Computed values

In17N12 in P-4m2 | r2SCAN+rVV10 | ρ 6.94 g/cc | decomposition energy (negative if stable) 32 meV per atom | cohesive energy of the solid 3.63 eV/atom | DOS(EF) 0.08 per eV per atom
γ-lithium metaborate | r2SCAN meta-GGA | bulk modulus 172 GPa
AlHfZn2 in P4/mmm | r2SCAN meta-GGA | bulk modulus 115 GPa
ordered Na1.5Li1.5Sb in P-4m2 | r2SCAN+rVV10 | calculated band-gap energy 1.17 eV
RbMnAs in P4/nmm | HSE06 hybrid DFT | calculated band-gap energy 1.67 eV
BW3 in Cmcm, dilute solid solution of copper | r2SCAN meta-GGA | dissolution energy of copper 1.05 eV | solution energy of Cu at the solubility limit 1.05 eV | lattice volume change per dissolved copper atom -3.7 Å^3 | change in heat of solution ΔH_sol on going from the elemental reference to saturation 0.00 eV
C4HfNTi4 in R-3m | r2SCAN meta-GGA | bulk modulus 262 GPa
O6Sn3W in R-3m | r2SCAN meta-GGA | bulk modulus 17 GPa
NaSbO3·H2O in C2/m | r2SCAN+rVV10 | shear modulus 38 GPa | elastic modulus (E) 96 GPa
MoSSe3W in P-6m2, (10-16) facet | r2SCAN meta-GGA (remark: may be polar) | E_surf 0.96 J/m2
NpO4Th in Fd-3m | r2SCAN meta-GGA | calculated band-gap energy 1.10 eV
N7Sr3Zr4 in P2_1/m | r2SCAN meta-GGA | calculated band-gap energy 0.00 eV
K2Th3As3S2 in I4/mmm, face: (0 0 1) | r2SCAN+rVV10 | area-weighted mean surface energy from the Wulff construction 0.42 J/m2 | area fraction of the dominant facet family in the Wulff shape 58 % | flatness of the Wulff construction 2.8 | equilibrium crystal shape (ECS) elongation 1 | particle sphericity from the Wulff construction 0.72 | formation energy of a 5 nm nanoparticle -1.468 eV/atom
In2S5SeSiSr in P3_1 | HSE06+D3 | calculated band-gap energy 2.73 eV
K2S4W in Pnma, (001) facet, against: water | HSE06, as a correction to r2SCAN+rVV10 | ionization energy (HSE06) 5.48 eV | HSE06 electron affinity 2.94 eV
BeCu6Er6Si5 in P31m, (10-11) facet | r2SCAN meta-GGA | E_surf 1.64 J/m2
AgSb2Se6 in P-31m | r2SCAN+rVV10 | bulk modulus 59 GPa
NaSiTe2 in P-42_1c | r2SCAN+rVV10 | calculated band-gap energy 1.75 eV
AlLiSbSe2SrYb in P6_3/mmc | r2SCAN meta-GGA | magnetic moment 0.00 μB/atom
AlO3Ta in Cm, (001) facet | r2SCAN meta-GGA (remark: may be polar) | E_surf 1.30 J/m2
CsHfZrTi4GaSi9Te2 in Pmmm | r2SCAN+rVV10, for its lowest face | E_surf 0.26 J/m2 | WF 2.09 eV
potassium bismuthate (KBiO3) in R-3 | r2SCAN meta-GGA | electronic dielectric permittivity εel (r2SCAN meta-GGA) 3.74
Fe3Ga2 in C2/m, (110) surface | r2SCAN meta-GGA | workfunction 4.47 eV
Zr6Ge2Si9P in P-1, (001) surface | RPBE (remark: on (001), next to P, Si and Zr) | E_ads(dissociated H2, adjacent fragments, RPBE) -0.45 eV
Ag24CuF48Sr7 in Cmm2 | r2SCAN meta-GGA | atomic volume 16.8 A^3/atom
Be5Cu4Li5NaS20SiSn4 in I-4, (111) facet | r2SCAN meta-GGA (remark: may be polar) | E_surf 0.64 J/m2
Mg5NiO8Pt2 in P4/mmm | r2SCAN+U | ρ 6.60 g/cc | decomposition energy (negative if stable) 346 meV per atom | DOS(EF) 0.24 per eV per atom
InKTe2 in I4/mcm | HSE06 hybrid DFT | calculated Eg^dir 1.99 eV | calculated Eg^SOC 1.58 eV
Cl10PtY6 in P-1 | r2SCAN+rVV10 | magnetic moment 0.00 μB/atom
CsSc2Te4Y in R-3m | r2SCAN meta-GGA | magnetic moment 0.00 μB/atom
Pb2TiO2F4 in Aea2, (100) surface | r2SCAN meta-GGA | E_surf 0.60 J/m2
AlGaRe2Si2 in P4mm | HSE06 hybrid DFT | calculated Eg^dir 1.42 eV | calculated Eg^SOC 0.74 eV